| Formula | Symmetry | Case | Theory | Remark | Surface energy per unit area [J/m^2] |
|---|---|---|---|---|---|
| tetragonal MgN2Ta(110) slab | P4/mmm | 10.9 Å slab | DFT-r2SCAN | - | 1.3 |
| bcc Sr(110) slab | - | 9.9 Å slab | DFT (LDA) | doubtful: it includes the strain energy of another functional's geometry | 0.4 |